Computed values

1. MgZn4O5 (Immm): LDA (remark: doubtful) directionally averaged hole effective mass (harmonic mean) 1.020 mₑ
2. Co$_2$Ni$_4$Al$_9$ (R3, #146): optB88-vdW calculated bandgap 0.00 eV
3. Ti$_4$Au$_4$AlIn$_3$ (Imm2, #44): HSE06 average volume per atom 17.9 Å³ per atom
4. NaNiSO$_4$F (C2/c, #15), neutral v$_{F}$, 32-atom cell: r2SCAN (remark: not the ground state) calculated widest gap in the density of states around E$_F$ 1.338 eV, calculated E$_{gap}$ (HOMO-LUMO) 1.338 eV